First-principles data

rev-vdW-DF2 run on O3 on clean Pt(111), coverage 0.94 per nm², intact (remark: at best metastable, as a reacted form is lower in r2SCAN+rVV10) finished: closest bonding distance of adsorbate O to surface Pt = 2.02 Å